Compound & Space group & System & Theory & Result \\
\hline
NiPdTe & Pnma & - & DFT (r2SCAN) & calculated density 9.75 g/cc; atomisation energy per atom 3.91 eV per atom; DOS at the Fermi level 0.48 per eV per atom \\
CaSn(BO$_{3}$)$_{2}$ & R$\bar{3}$ & - & hybrid DFT (HSE06) & computed lowest direct bandgap 6.31 eV \\
Co2AlSi2 & P-3m1 & - & DFT (r2SCAN) & ΔE$_{f}$ -0.45 eV per atom \\
MgPt$_{6}$Al$_{8}$ & R$\bar{3}$ & - & DFT (r2SCAN) & V/N 16.2 Å³/atom \\
Sc4Bi3Te & Cmmm & - & DFT (r2SCAN) & calculated density 7.26 g/cc; decomposition energy (negative if stable) 17 meV per atom; atomisation energy per atom 4.12 eV per atom; DOS at the Fermi level 0.32 per eV per atom \\
RbBS$_{3}$ & P2$_{1}$/c & - & r²SCAN+rVV10, with faces that a learned potential relaxed and DFT didn't & 5 nm particle formation energy from slabs optimized with a machine learning potential rather than DFT -0.804 eV per atom \\
Li$_{8}$Fe$_{4}$O$_{11}$ & P1 & neutral Li-site vacancy & DFT (r2SCAN) & net magnetic moment of the vacancy supercell relative to the pristine supercell 1 Bohr magnetons \\
La$_{5}$RuTe$_{4}$ & I4/m & - & DFT (r2SCAN) & magnetic moment 0.00 μB/atom \\
FeCuSb & P4/nmm & - & DFT (r2SCAN) & shear modulus G 46 GPa; Young's modulus E 121 GPa \\
TiTa$_{3}$Co$_{2}$ & Fmm2 & - & DFT (r2SCAN) & r²SCAN adsorption energy of H$_{2}$O -1.12 eV; r²SCAN adsorption energy of NH$_{3}$ -1.45 eV; r²SCAN relative adsorption energy ΔΔE_ads(H$_{2}$O − NH$_{3}$) 0.337 eV \\
FePb$_{2}$ & I4/mcm & - & DFT (r2SCAN) & ΔE$_{f}$ 0.29 eV per atom \\
InSi$_{2}$Sb & I$\bar{4}$2d & - & r²SCAN+rVV10 & incompressibility 61 GPa \\